Calculated properties

Fe2Sn3Sb (Fmm2, #42); r²SCAN; maximum local magnetic moment 2.67 Bohr magnetons; J_s 0.46 T; spin polarization ratio at the Fermi energy (absolute value) 2 %; energy of the lowest non-ferromagnetic order relative to the ferromagnetic state 5 meV per magnetic atom
Ti6CrFe14AlSi6 (R-3); r²SCAN; maximum local magnetic moment 1.15 Bohr magnetons; J_s 0.00 T; energy of the lowest non-ferromagnetic order relative to the ferromagnetic state -79 meV per magnetic atom
MgOs2O6 (C2/m, #12); r²SCAN; maximum local magnetic moment 0.80 Bohr magnetons; J_s 0.00 T; energy of the lowest non-ferromagnetic order relative to the ferromagnetic state -264 meV per magnetic atom
Mn2FeSi (F-43m, #216); r²SCAN; maximum local magnetic moment 2.96 Bohr magnetons; J_s 0.52 T; spin polarization ratio at the Fermi energy (absolute value) 100 %
CmVO4 (I4_1/a, #88); r2SCAN+U; maximum local magnetic moment 6.49 Bohr magnetons; J_s 0.00 T; energy of the lowest non-ferromagnetic order relative to the ferromagnetic state -7 meV per magnetic atom
CoZn3 (I4/mmm); r²SCAN (remark: the magnetic order is undecided); maximum local magnetic moment 1.36 Bohr magnetons; J_s 0.00 T; spin polarization ratio at the Fermi energy (absolute value) 0.00 %; energy of the lowest non-ferromagnetic order relative to the ferromagnetic state -2.2 meV per magnetic atom
Ni2O3 (R-3, #148); r2SCAN+U; maximum local magnetic moment 1.55 Bohr magnetons; J_s 0.51 T; energy of the lowest non-ferromagnetic order relative to the ferromagnetic state 3.9 meV per magnetic atom
Gd2CuMnO6 (P2_1/c, #14); r2SCAN+U (remark: the magnetic order is undecided); maximum local magnetic moment 6.85 Bohr magnetons; J_s 1.75 T; spin polarization ratio at the Fermi energy (absolute value) 70 %; energy of the lowest non-ferromagnetic order relative to the ferromagnetic state -19 meV per magnetic atom